Lu2Sn2O7 [Fd-3m] was studied in PBE0, where its calculated energy gap equals 5.09 eV.
TiTaN [Cmmm] was studied in WC+SOC, where its density of states within about 0.2 eV of the Fermi energy equals 0.563 states/eV per atom.
Cu₃VSeS₃ [R3m] (+2.25% biaxial strain in the (0001) plane) was studied in MS2, where its calculated energy gap equals 1.18 eV.
SnPtS4 [P2/m] was studied in PET-MAD-S 1.6+D3(BJ) (machine-learned potential) (remark: without LO-TO splitting), where its highest optical phonon frequency at Γ equals 338 cm^-1.